Simulation summary

Task: estimate the LDA result for Pt substituting for Cu in CuF3 (space group Im-3) (1 in 8).
Answer: electronic density of states near the Fermi level (within about 0.4 eV) 0.560 states/eV per atom

Q: What does r²SCAN+SOC give for a neutral Sn-on-Pd antisite defect in Ca2PdRhSn4 (space group Amm2) (32 atoms per supercell)?
A: The electronic density of states near the Fermi level (within about 0.4 eV) is 0.360 states/eV per atom.

Q: What does PBEsol give for Ni substituting for Co in Al2CoCu2 (space group I4mm) (sublattice concentration 1/5)?
A: The electronic density of states near the Fermi level (within about 0.4 eV) is 0.457 states/eV per atom, the spin polarisation in the vicinity of the Fermi level is -6.76 %, the net spin magnetisation per cell is 1.89 Bohr magnetons and the largest single-site spin moment (m_max) is 0.502 Bohr magnetons.

Task: estimate the WC result for Ni3RhRu (space group Cm).
Answer: electronic density of states near the Fermi level (within about 0.4 eV) 1.485 states/eV per atom

Q: What does optB88-vdW give for a neutral C vacancy (site 1 of 2) in C3Nb2Ti (space group C2/m) (36 atoms per supercell)?
A: The electronic density of states near the Fermi level (within about 0.4 eV) is 0.318 states/eV per atom.

Q: What does r2SCAN give for CoPdPt7 (space group Fmm2)?
A: The electronic density of states near the Fermi level (within about 0.4 eV) is 0.993 states/eV per atom, the spin polarisation in the vicinity of the Fermi level is -15.22 % and the largest single-site spin moment (m_max) is 2.306 Bohr magnetons.

Task: estimate the LDA result for Cl6Cs2CuPd (space group I4/mmm).
Answer: electronic density of states near the Fermi level (within about 0.4 eV) 0.371 states/eV per atom

Q: What does r²SCAN-L give for Mo substituting for Ti (site 1 of 2) in HfN8Nb2Ti5 (space group I4/mmm) (sublattice concentration 1/10)?
A: The electronic density of states near the Fermi level (within about 0.4 eV) is 0.446 states/eV per atom.

Q: What does PBEsol give for Li substituting for Zn (site 3 of 3) in Sr5Zn6 (space group C2/m) (sublattice concentration 1/18)?
A: The electronic density of states near the Fermi level (within about 0.4 eV) is 0.843 states/eV per atom.

Task: estimate the r2SCAN result for BaGaInMg2 (space group I4mm).
Answer: electronic density of states near the Fermi level (within about 0.4 eV) 0.485 states/eV per atom

Task: estimate the WC result for Cd substituting for Ti in CoGeTi (space group P31m) (sublattice concentration 1/9).
Answer: electronic density of states near the Fermi level (within about 0.4 eV) 0.795 states/eV per atom, net spin magnetisation per cell 0.011 Bohr magnetons and largest single-site spin moment (m_max) 0.006 Bohr magnetons

Task: estimate the HSE06 result for CoNiSi (space group Pnma).
Answer: electronic density of states near the Fermi level (within about 0.4 eV) 0.531 states/eV per atom

Task: estimate the r2SCAN result for Ag substituting for Cu in AlCuPt2 (space group Pmmm) (sublattice concentration 1/8).
Answer: electronic density of states near the Fermi level (within about 0.4 eV) 0.237 states/eV per atom

Q: What does r2SCAN give for GeN2Sc3 (space group P6_3/mmc)?
A: The electronic density of states near the Fermi level (within about 0.4 eV) is 0.218 states/eV per atom.

Q: What does EV93 give for Ge2PrRu2 (space group I4/mmm)?
A: The electronic density of states near the Fermi level (within about 0.4 eV) is 1.123 states/eV per atom, the spin polarisation in the vicinity of the Fermi level is 54.32 % and the largest single-site spin moment (m_max) is 2.006 Bohr magnetons.

Task: estimate the HSE06 result for B3Mo2Sc2 (space group P-1).
Answer: electronic density of states near the Fermi level (within about 0.4 eV) 0.317 states/eV per atom

Q: What does HSE06 give for AgAl4 (space group I4/m)?
A: The electronic density of states near the Fermi level (within about 0.4 eV) is 0.308 states/eV per atom.

Task: estimate the HSE06 result for a neutral In-on-Ag antisite (10-fold site) in Au3Ag2In4 (space group P3m1) (36-atom cell).
Answer: electronic density of states near the Fermi level (within about 0.4 eV) 0.298 states/eV per atom

Task: estimate the optB88-vdW result for a neutral Au vacancy in AgAu2Pd6 (space group C2/m) (36 atoms per supercell).
Answer: electronic density of states near the Fermi level (within about 0.4 eV) 1.278 states/eV per atom

Q: What does revTPSS give for Al3GaLa2Y2 (space group P-4m2)?
A: The electronic density of states near the Fermi level (within about 0.4 eV) is 0.476 states/eV per atom.

Q: What does HSE12s give for Al substituting for Pt in PtV7 (space group Im-3m) (sublattice concentration 1/4)?
A: The electronic density of states near the Fermi level (within about 0.4 eV) is 0.859 states/eV per atom.

Task: estimate the BEEF-vdW result for a neutral Co vacancy in CoNi9Zr2 (space group P4/mmm) (48 atoms per supercell).
Answer: electronic density of states near the Fermi level (within about 0.4 eV) 0.769 states/eV per atom, spin polarisation in the vicinity of the Fermi level -53.81 %, net spin magnetisation per cell 13.75 Bohr magnetons and largest single-site spin moment (m_max) 1.997 Bohr magnetons

Q: What does PBEsol give for CuGaGeZr6 (space group P-6)?
A: The electronic density of states near the Fermi level (within about 0.4 eV) is 1.139 states/eV per atom and the enthalpy of mixing ΔH_mix from the P-62m end members Zr6CuGa2 and Zr6CuGe2 is -0.455 meV/atom.

Q: What does HSE06 give for neutral interstitial Mg in BiInMg14 (space group P4/mmm) (32 atoms per supercell)?
A: The electronic density of states near the Fermi level (within about 0.4 eV) is 0.359 states/eV per atom.